DFT results

NaPb2MoF8 (sodium lead molybdenum fluoride) (P2/m, monoclinic)
functional: r2SCAN+U
2p-projected electron count per F site in the occupied bands: 5.6
occupied F 2p band center relative to the valence band maximum: -3.97 eV